First-principles data

HSE06 predicts that HfRbCsF4Br2 (space group Cm, no. 8) (1 + 1 superlattice) (remark: doubtful: it relaxed to a cell whose proportions differ from the given one's by over 8%) has an enthalpy of formation of -3.0 eV/atom.
TPSS predicts that Al2SeSBr2 (space group Pm) has a median optical excitation energy of 7.346 eV.